Relaxed structures from a DFT study of Si on B's site next to a vacancy of B in BN (F-43m)

They can include metastable forms, forms that only their symmetry keeps from distorting, and reference structures, such as a clean host or a free molecule. Many lattices were held, and may come from another functional. Learned potentials proposed many of the starting structures, and made any amorphous part.

A supercell with the defect (106 B, 108 N and 1 Si atoms, charge +1, net moment 3 μB), relaxed in HSE06:
215
Lattice="0 10.8294 0 -10.8294 0 0 0 0 10.8294" pbc="T T T"
B -1.835 1.835 0.001
B -5.413 5.414 0
B -7.219 7.219 0.006
N -6.306 0.915 0.906
N -2.711 0.903 0.904
N -8.106 2.724 0.903
N -4.512 2.712 0.903
N -0.903 2.711 0.904
N -9.927 4.515 0.902
N -6.314 4.517 0.902
N -2.711 4.512 0.903
N -8.124 6.321 0.9
N -4.517 6.315 0.902
N -0.915 6.306 0.906
N -6.321 8.124 0.9
N -2.723 8.106 0.903
N -4.515 9.927 0.902
N -9.855 0.97 0.973
N -10.036 8.019 1.009
N -0.969 9.855 0.973
N -8.02 10.036 1.008
B -5.41 0.004 1.808
B -1.841 0.003 1.839
B -7.206 1.818 1.812
B -3.615 1.811 1.809
B -0.003 1.841 1.839
B -9.02 3.621 1.808
B -5.413 3.615 1.806
B -1.811 3.616 1.809
B -7.217 5.417 1.805
B -3.615 5.414 1.806
B -0.004 5.41 1.808
B -9.012 7.213 1.811
B -5.417 7.217 1.805
B -1.817 7.207 1.812
B -7.213 9.012 1.811
B -3.621 9.021 1.808
B -8.993 0.015 1.856
B -0.015 8.993 1.857
N -8.103 0.92 2.737
N -4.512 0.906 2.71
N -0.904 0.904 2.711
N -9.926 2.723 2.721
N -6.313 2.714 2.71
N -2.709 2.709 2.708
N -8.12 4.516 2.708
N -4.513 4.513 2.708
N -0.906 4.512 2.71
N -9.932 6.307 2.717
N -6.318 6.318 2.706
N -2.713 6.313 2.71
N -8.122 8.122 2.707
N -4.516 8.12 2.708
N -0.92 8.104 2.737
N -9.926 9.927 2.714
N -6.307 9.932 2.717
N -2.723 9.926 2.721
B -7.207 0.005 3.625
B -3.618 0.002 3.619
B -0.002 0.003 3.621
B -9.022 1.817 3.626
B -5.412 1.81 3.613
B -1.81 1.811 3.617
B -7.216 3.615 3.612
B -3.612 3.612 3.612
B -0.002 3.619 3.619
B -9.02 5.411 3.616
B -5.414 5.415 3.61
B -1.809 5.413 3.613
B -7.216 7.217 3.611
B -3.614 7.217 3.612
B -0.004 7.207 3.626
B -9.02 9.021 3.617
B -5.411 9.021 3.615
B -1.817 9.023 3.626
N -9.927 0.905 4.514
N -6.311 0.906 4.517
N -2.709 0.904 4.513
N -8.119 2.714 4.516
N -4.512 2.71 4.512
N -0.904 2.71 4.513
N -9.927 4.514 4.515
N -6.316 4.514 4.511
N -2.709 4.512 4.512
N -8.12 6.316 4.51
N -4.513 6.316 4.511
N -0.906 6.311 4.517
N -9.927 8.119 4.513
N -6.316 8.121 4.51
N -2.713 8.119 4.516
N -8.119 9.927 4.513
N -4.514 9.928 4.515
N -0.905 9.927 4.514
B -9.022 0.001 5.415
B -5.412 0.002 5.414
B -1.808 0.002 5.415
B -7.216 1.809 5.416
B -3.612 1.808 5.415
B -0.001 1.809 5.415
B -9.022 3.613 5.415
B -5.414 3.612 5.414
B -1.807 3.612 5.415
B -7.217 5.414 5.413
B -3.611 5.414 5.414
B -0.001 5.412 5.414
B -9.022 7.215 5.412
B -5.413 7.217 5.413
B -1.809 7.216 5.415
B -7.215 9.023 5.412
B -3.613 9.023 5.415
B -0.001 9.022 5.415
N -8.118 0.905 6.312
N -4.513 0.904 6.314
N -0.904 0.904 6.314
N -9.926 2.711 6.313
N -6.315 2.709 6.316
N -2.709 2.709 6.315
N -8.12 4.511 6.314
N -4.512 4.512 6.316
N -0.904 4.514 6.314
N -9.927 6.311 6.309
N -6.315 6.315 6.313
N -2.709 6.316 6.316
N -8.118 8.118 6.309
N -4.511 8.12 6.314
N -0.905 8.119 6.312
N -9.926 9.926 6.313
N -6.311 9.928 6.309
N -2.711 9.927 6.313
B -7.208 0.001 7.205
B -3.617 0.001 7.21
B 0 0 7.21
B -9.019 1.81 7.21
B -5.413 1.808 7.216
B -1.808 1.808 7.21
B -7.217 3.611 7.216
B -3.611 3.611 7.217
B 0 3.617 7.21
B -9.025 5.41 7.21
B -5.413 5.414 7.216
B -1.807 5.414 7.216
B -7.215 7.215 7.209
B -3.611 7.217 7.216
B -0.001 7.209 7.205
B -9.018 9.018 7.205
B -5.409 9.025 7.21
B -1.81 9.019 7.21
N -9.924 0.908 8.109
N -6.314 0.904 8.117
N -2.719 0.903 8.109
N -8.12 2.709 8.119
N -4.513 2.709 8.119
N -0.903 2.719 8.109
N -9.927 4.513 8.119
N -6.315 4.512 8.118
N -2.709 4.513 8.119
N -8.117 6.306 8.107
N -4.511 6.316 8.118
N -0.904 6.314 8.117
N -9.925 8.101 8.094
N -6.305 8.118 8.107
N -2.709 8.12 8.119
N -8.1 9.926 8.094
N -4.513 9.927 8.119
N -0.908 9.925 8.109
B -5.414 0.002 9.019
B -10.825 1.834 8.989
B -7.213 1.809 9.017
B -3.617 1.808 9.019
B -9.019 3.616 9.018
B -5.414 3.612 9.02
B -1.808 3.617 9.019
B -7.216 5.412 9.017
B -3.612 5.414 9.02
B -0.001 5.415 9.019
B -9.032 7.21 9.006
B -5.411 7.217 9.017
B -1.809 7.213 9.017
B -10.809 8.987 8.99
B -7.21 9.032 9.006
B -3.616 9.02 9.018
B -8.987 10.809 8.99
B -1.834 10.825 8.989
N -8.029 8.029 9.815
N -9.869 9.87 9.796
N -8.117 0.903 9.923
N -4.512 0.904 9.925
N -0.96 0.96 9.87
N -9.924 2.71 9.925
N -6.314 2.711 9.924
N -2.719 2.719 9.925
N -8.12 4.516 9.924
N -4.515 4.515 9.924
N -0.903 4.513 9.925
N -9.927 6.319 9.924
N -6.312 6.312 9.921
N -2.711 6.315 9.924
N -4.516 8.121 9.924
N -0.903 8.117 9.923
N -6.319 9.927 9.924
N -2.71 9.924 9.925
B -7.21 0.008 10.818
B -3.617 0 10.828
B -8.985 1.84 10.826
B -5.41 1.813 10.825
B -7.21 3.621 10.827
B -3.618 3.618 10.828
B 0.001 3.617 10.828
B -9.024 5.418 10.826
B -1.813 5.41 10.825
B -3.621 7.21 10.827
B -0.008 7.21 10.818
B -5.418 9.024 10.826
B -1.84 8.985 10.826
Si -10.785 10.785 10.82

A supercell with the defect (106 B, 108 N and 1 Si atoms, charge +1, net moment 1 μB), relaxed in HSE06:
215
Lattice="0 10.8294 0 -10.8294 0 0 0 0 10.8294" pbc="T T T"
B -1.807 1.808 0.009
B -3.612 3.612 0.002
B -9.025 5.409 -0.001
B -5.407 5.407 -0.001
B -7.191 7.191 0
B -5.409 9.026 -0.001
N -6.302 0.919 0.905
N -2.704 0.902 0.902
N -8.11 2.719 0.909
N -4.508 2.71 0.903
N -0.902 2.705 0.902
N -9.927 4.51 0.903
N -6.313 4.513 0.904
N -2.711 4.508 0.903
N -8.122 6.314 0.904
N -4.513 6.314 0.904
N -0.919 6.301 0.905
N -6.314 8.122 0.904
N -2.719 8.11 0.908
N -4.51 9.928 0.903
N -9.813 1.021 1.025
N -9.998 8.057 0.973
N -1.011 9.815 1.018
N -8.059 9.998 0.972
B -5.404 0.004 1.809
B -1.814 0.015 1.815
B -7.207 1.819 1.813
B -3.609 1.809 1.807
B -0.016 1.819 1.819
B -9.021 3.617 1.81
B -5.41 3.612 1.807
B -1.809 3.61 1.807
B -7.214 5.41 1.81
B -3.612 5.411 1.807
B -0.004 5.405 1.809
B -9.022 7.185 1.839
B -5.41 7.215 1.81
B -1.818 7.207 1.813
B -7.186 9.022 1.839
B -3.616 9.021 1.809
B -9.008 0.028 1.86
B -0.03 9.007 1.858
N -8.105 0.922 2.739
N -4.509 0.905 2.709
N -0.903 0.904 2.709
N -9.922 2.72 2.721
N -6.311 2.712 2.711
N -2.708 2.708 2.708
N -8.119 4.513 2.711
N -4.512 4.512 2.709
N -0.905 4.51 2.709
N -9.928 6.302 2.722
N -6.316 6.316 2.709
N -2.712 6.312 2.711
N -8.121 8.121 2.712
N -4.513 8.119 2.711
N -0.922 8.105 2.739
N -9.928 9.928 2.715
N -6.302 9.928 2.722
N -2.718 9.922 2.719
B -7.207 0.001 3.628
B -3.615 0.005 3.617
B -0.004 0.005 3.619
B -9.02 1.818 3.629
B -5.411 1.808 3.613
B -1.81 1.81 3.614
B -7.215 3.613 3.614
B -3.611 3.611 3.612
B -0.005 3.616 3.618
B -9.023 5.407 3.62
B -5.413 5.413 3.613
B -1.809 5.411 3.614
B -7.214 7.214 3.617
B -3.613 7.216 3.614
B -0.002 7.207 3.628
B -9.022 9.022 3.622
B -5.407 9.023 3.62
B -1.818 9.02 3.628
N -9.927 0.906 4.514
N -6.311 0.906 4.517
N -2.71 0.905 4.512
N -8.119 2.714 4.518
N -4.512 2.709 4.513
N -0.905 2.71 4.512
N -9.927 4.512 4.516
N -6.315 4.513 4.513
N -2.709 4.512 4.513
N -8.12 6.315 4.514
N -4.513 6.316 4.513
N -0.906 6.312 4.517
N -9.927 8.12 4.515
N -6.315 8.121 4.514
N -2.714 8.119 4.518
N -8.12 9.927 4.515
N -4.511 9.927 4.516
N -0.906 9.928 4.514
B -9.024 0.002 5.416
B -5.412 0.002 5.417
B -1.81 0.003 5.414
B -7.216 1.809 5.417
B -3.612 1.808 5.414
B -0.003 1.81 5.414
B -9.023 3.613 5.416
B -5.414 3.611 5.416
B -1.808 3.612 5.414
B -7.217 5.413 5.416
B -3.611 5.414 5.416
B -0.002 5.412 5.417
B -9.023 7.216 5.417
B -5.413 7.217 5.416
B -1.809 7.216 5.417
B -7.216 9.023 5.417
B -3.613 9.023 5.416
B -0.002 9.024 5.416
N -8.12 0.906 6.313
N -4.514 0.905 6.315
N -0.907 0.907 6.31
N -9.927 2.714 6.31
N -6.316 2.709 6.317
N -2.71 2.71 6.314
N -8.121 4.511 6.315
N -4.513 4.513 6.317
N -0.905 4.514 6.315
N -9.928 6.313 6.314
N -6.315 6.316 6.316
N -2.709 6.316 6.317
N -8.12 8.12 6.314
N -4.511 8.121 6.315
N -0.906 8.12 6.313
N -9.928 9.928 6.314
N -6.313 9.928 6.314
N -2.714 9.927 6.31
B -7.215 0.004 7.212
B -3.615 -0.001 7.211
B -0.007 0.006 7.206
B -9.024 1.815 7.206
B -5.414 1.808 7.217
B -1.81 1.81 7.21
B -7.217 3.611 7.217
B -3.611 3.611 7.217
B 0 3.616 7.211
B -9.024 5.408 7.211
B -5.414 5.414 7.218
B -1.808 5.414 7.217
B -7.216 7.217 7.211
B -3.611 7.218 7.217
B -0.004 7.215 7.211
B -9.024 9.024 7.212
B -5.408 9.024 7.211
B -1.815 9.024 7.206
N -9.929 0.924 8.095
N -6.316 0.905 8.12
N -2.719 0.908 8.108
N -8.121 2.71 8.119
N -4.513 2.709 8.12
N -0.908 2.72 8.107
N -9.927 4.512 8.12
N -6.316 4.511 8.12
N -2.709 4.513 8.12
N -8.121 6.305 8.109
N -4.512 6.316 8.12
N -0.905 6.315 8.12
N -9.93 8.114 8.107
N -6.305 8.121 8.109
N -2.71 8.121 8.119
N -8.116 9.93 8.108
N -4.511 9.928 8.12
N -0.924 9.929 8.095
B -9.051 0.028 8.993
B -5.409 0.005 9.019
B -10.821 1.815 9.005
B -7.217 1.81 9.018
B -3.614 1.808 9.018
B -9.023 3.611 9.019
B -5.413 3.611 9.021
B -1.808 3.614 9.018
B -7.216 5.408 9.02
B -3.611 5.413 9.021
B -0.005 5.409 9.019
B -9.029 7.191 8.989
B -5.408 7.217 9.02
B -1.811 7.216 9.018
B -7.192 9.029 8.989
B -3.61 9.023 9.02
B -0.028 9.047 8.992
B -1.813 10.82 9.006
N -1 1.002 9.813
N -9.993 9.988 9.8
N -8.124 0.907 9.926
N -4.509 0.905 9.926
N -9.927 2.705 9.926
N -6.314 2.71 9.925
N -2.713 2.714 9.922
N -8.121 4.512 9.926
N -4.51 4.51 9.926
N -0.904 4.509 9.926
N -9.93 6.314 9.926
N -6.305 6.305 9.926
N -2.71 6.314 9.925
N -8.063 8.063 9.871
N -4.512 8.122 9.926
N -0.907 8.122 9.925
N -6.315 9.931 9.927
N -2.704 9.927 9.925
B -7.186 0.039 10.827
B -3.607 0.001 10.827
B -9.015 1.817 10.816
B -5.405 1.815 10.828
B -7.212 3.616 10.826
B -0.001 3.608 10.827
B -1.815 5.405 10.828
B -3.615 7.212 10.826
B -0.039 7.185 10.827
B -1.814 9.015 10.816
Si -9.075 9.073 10.809
